We ran r2SCAN ΔSCF on r2SCAN+rVV10 geometries on a surface In atom (bonded to 5 O; 1.5 Å below the adsorbate-free surface's top heavy atom) beside the adsorbed product of the step O-H* + Si2Cl6 → O-Si(SiCl3)Cl2* + HCl (SiCl3 = trichlorosilyl) on hydroxylated bixbyite In2O3(111), with 3.4 bridging OH per nm² (coverage 0.56 per nm²) (remark: its lab check passed, but had no case like this; its calibration, in a metal, may not carry over; the product may have lower forms) and found that its BE(In 3d5/2) relative to E_vac of the surface prior to adsorption (single-line experimental calibration) is 448.74 eV. When an In atom (in C4H10In; bonded to 2 C, and to 2 O of the surface) of the adsorbed product of the step O-H* + InEt3 → O-InEt2* + C2H6 on hydroxylated wurtzite ZnO(0001), with 5.6 bridging OH per nm² (coverage 0.92 per nm²) is calculated with HSE06 ΔSCF on r2SCAN+rVV10 geometries (remark: its lab check passed, but had no case like this; the slab has an unscreened polarization field; the slab's own field lowers the top's lines by roughly 0.2 eV against the substrate's; its calibration, in a metal, may not carry over; the product may have lower forms), the BE(In 3d5/2) relative to E_vac of the surface prior to adsorption (single-line experimental calibration) is 447.31 eV.